First-principles data

| compound | symmetry | system | functional | remark | result |
|---|---|---|---|---|---|
| bromellite (beryllia) | - | tungsten at the beryllium position | r2SCAN | - | Q_Bader(W), q = -3 -0.72 e |
| ordered In₀.₂₅Al₀.₇₅P | P4̄3m, cubic | tungsten at the indium position, atomically ordered alloy | r2SCAN | - | Q_Bader(W), q = +2 1.25 e; Q_Bader(W), q = +1 1.17 e; Q_Bader(W), q = -1 0.86 e |
| ordered Mg₀.₇₅Cd₀.₂₅Te | P4̄3m, cubic | tungsten at the magnesium position, atomically ordered alloy | r2SCAN+rVV10 | - | Q_Bader(W), q = +2 0.99 e; Q_Bader(W), q = +1 0.88 e; Q_Bader(W), q = -1 0.43 e |
| substitutional W on the Mo site in the Mo(110)/amorphous Al₂O₃/Mo(110) stack with 6.2 extra O atoms per nm² | - | electrode termination layer at interface 1, bonded to 6 Mo and 3 O atoms, sheet density 8.9×10¹³/cm² | LAK | one site in one model | Q_Bader(W) 0.62 e |
| Bi₃SbTe₆ | R3̄m, rhombohedral | tungsten interstitial, atomically ordered alloy | r2SCAN+rVV10 | - | Q_Bader(W), q = +3 0.88 e; Q_Bader(W), q = +2 0.77 e |